Computed values

Calculations on a nanosheet of ordered In$_{0.5}$Ga$_{0.5}$Cl$_3$ with HSEsol yield a theoretical VBM–CBM gap of 5.54 eV.

Calculations on HfTi4C2N3 [R3m] with HISS yield a D(E) averaged from about 0.4 eV below to about 0.4 eV above E$_F$ of 0.246 states/eV per atom.